Computed values

formula  space group  theory  remark  result
TaCrSr$_{2}$O$_{6}$  I4/m  PBEsol  not the ground state  elastic constant C11 302.9 GPa; elastic constant C12 113.2 GPa; elastic constant C13 109.8 GPa; elastic constant C33 356.3 GPa; elastic constant C44 -39.74 GPa; largest spin moment on one atom 2.383 μB
CdTl2Cl2  I4/mmm  PET-MAD-S 1.6 (machine-learned potential)  doubtful: the cell is unstable against strain in DFT  elastic constant C11 9.55 GPa; elastic constant C12 15.23 GPa; elastic constant C13 8.26 GPa; elastic constant C33 13.52 GPa; elastic constant C44 -0.90 GPa
ZnAu$_{3}$  I4/mmm  PET-OMAD-S (machine-learned potential)  doubtful: the cell is unstable against strain in DFT  elastic constant C11 150.7 GPa; elastic constant C12 165.3 GPa; elastic constant C13 134.6 GPa; elastic constant C33 181.2 GPa; elastic constant C44 23.59 GPa
Pd7Te  Fm-3m  GFN1-xTB (tight binding)  -  elastic constant C11 165.2 GPa; elastic constant C12 166.3 GPa; elastic constant C44 24.83 GPa